DFT results

rev-vdW-DF2 run on WCl6 adsorbed on bare W(110), coverage 0.88 per nm², reacted: split into WCl4 (on W) and 2 × Cl (on W), 2 W-Cl bonds opened finished: shortest bond from adsorbate W to surface W = 2.58 Å